crystal	symmetry	case	theory	remark	result
Al8P5BiAs2	Pm, #6	-	GFN1-xTB (tight binding)	-	highest phonon frequency at q = 0 for the cell used in the calculation 386.7 cm^-1
CaLaPTe	R3m, #160	-	mBEEF	doubtful: it includes the strain energy of another functional's geometry	ΔE_f -1.75 eV per atom
BaMo2F8	Immm, #71	neutral interstitial copper, supercell of 33 atoms	DFT (PBEsol)	not the ground state	net μ_spin per cell 19 μ_B; maximum atom-resolved spin moment 2.162 μ_B
MgMnIn4Se8	R3m, #160	selenium-site sulfur (next to 3 In and 1 Mg), site fraction 1/16	DFT (PBEsol)	not the ground state	substitution energy -0.24 eV
BaAgBi	P4/nmm, #129	(100) facet, 5.0 Å thick film	DFT-LDA	doubtful: it includes the strain energy of another functional's geometry	specific surface energy 0.73 J m⁻²
Rh3Sn	P63/mmc	(10-10) surface, 9.6 Å film	DFT (PBEsol)	-	work function Φ 4.71 eV
LaRhGa	P63/mmc, #194	-	r2SCAN+SOC	-	mean density of states in a window of roughly ±0.2 eV centred on E_F 0.670 states/eV per atom
CsTlCu2Cl4	I222, #23	(010) facet, 11.9 Å thick film	PET-OMAD-S+D3(BJ) (machine-learned potential)	-	specific surface energy 0.22 J m⁻²
Na2YBiTe4	P2/m, #10	bismuth-site magnesium, site fraction 1/4	r2SCAN meta-GGA	-	substitution energy -0.50 eV
Ca2MgO3	Immm, #71	(010) facet, 11.6 Å thick film	HSE03	-	IP 5.00 eV
SrAl12	C2/m, #12	aluminum-site germanium (site 3 of 3), site fraction 1/24	BEEF-vdW	doubtful: it includes the strain energy of another functional's geometry	substitution energy 0.25 eV
ZrNbCo4	F-43m, #216	-	mBEEF	-	mean density of states in a window of roughly ±0.4 eV centred on E_F 0.916 states/eV per atom; spin polarization near the Fermi level 28.16 %
Co3Pd	P4/mmm, #123	-	r2SCAN+rVV10	-	mean density of states in a window of roughly ±0.4 eV centred on E_F 0.791 states/eV per atom; spin polarization near the Fermi level -64.43 %; maximum atom-resolved spin moment 2.086 μ_B
SrHOBr	P63mc, #186	(11-20) facet, 6.2 Å thick film	HISS	-	calculated VBM–CBM gap 5.97 eV
BaCu2Al	R-3m, #166	(10-10) facet, 3.7 Å thick film	HSEsol	-	work function Φ 3.51 eV
TiCu2Ag6	Immm, #71	-	DFT (PBEsol)	-	magnetization M 0.08 μB per atom
AlB2-type TaB2	P6/mmm, #191	tantalum-site cerium, dopant: Ce, 12.5%	DFT (PBEsol)	-	mean density of states in a window of roughly ±0.4 eV centred on E_F 0.364 states/eV per atom
Mo2CrRuN4	P-3m1	-	PBEsol+DMFT	-	calculated VBM–CBM gap 0.00 eV
BaLaPd2Ga2	P-3m1	(11-20) surface, 6.8 Å film	HSE06 hybrid DFT	doubtful: it includes the strain energy of another functional's geometry	specific surface energy 0.82 J m⁻²
Fe2Pd9Bi	P4/mmm, #123	palladium-site cobalt (site 4 of 4), site fraction 1/18	r2SCAN meta-GGA	-	mean density of states in a window of roughly ±0.4 eV centred on E_F 0.615 states/eV per atom; spin polarization near the Fermi level -42.75 %; net μ_spin per cell 20.17 μ_B; maximum atom-resolved spin moment 3.642 μ_B
Y3CuAl3	P-1, #2	-	DFT-LDA	-	mean density of states in a window of roughly ±0.4 eV centred on E_F 0.915 states/eV per atom
SrNiO3	P63mc, #186	(10-10) facet, 18.5 Å thick film	DFT (PBEsol)	-	electron affinity 3.08 eV
Tl2Au4S3	Pmmn	Pb substituting for Au (site 2 of 2), 1 in 16	r2SCAN+rVV10	-	substitution energy 0.82 eV
InGaSb2	P3m1, #156	-	r2SCAN meta-GGA	-	average volume per atom 32.0 Å³/atom
Ir5Rh4Co	P4/mmm, #123	iridium-site silver (site 2 of 3), dopant: Ag, 20%	HSE06 hybrid DFT	doubtful: the cell isn't fully relaxed	mean density of states in a window of roughly ±0.4 eV centred on E_F 0.681 states/eV per atom; spin polarization near the Fermi level -3.28 %; net μ_spin per cell 1.725 μ_B; maximum atom-resolved spin moment 2.377 μ_B
ZrRh2	-	slab cut parallel to the (100) plane, approximately 11 Å thick, with As on the outermost Rh sites	HSE06 hybrid DFT	-	calculated VBM–CBM gap 0.00 eV
Cu2InAlS2Se2	C2	(100) surface, 5.5 Å film	HSE06 hybrid DFT	-	specific surface energy 0.78 J m⁻²
monoclinic WO3	P21/c, #14	tungsten-site lead (site 2 of 2), site fraction 1/8	vdW-DF-cx	doubtful: it includes the strain energy of another functional's geometry	substitution energy 9.93 eV
Li2RhO2F	P-3m1, #164	neutral fluorine vacancy defect, supercell of 54 atoms	r2SCAN+rVV10	-	net μ_spin per cell 1 μ_B; maximum atom-resolved spin moment 0.094 μ_B
Mg4In4Sn	I4/mmm, #139	(001) facet, 4.4 Å thick film	MACE-MPA-0 (machine-learned potential)	-	specific surface energy 0.53 J m⁻²
MgPtPdAl	F-43m, #216	(110) facet, 13.1 Å thick film	r2SCAN meta-GGA	-	mean density of states in a window of roughly ±0.2 eV centred on E_F 0.403 states/eV per atom
KNbO3	Amm2, #38	niobium-site tungsten, site fraction 1/6	HSE06 hybrid DFT	-	calculated widest DOS gap near the Fermi level E_F 2.697 eV; calculated occupied-unoccupied gap 0.000 eV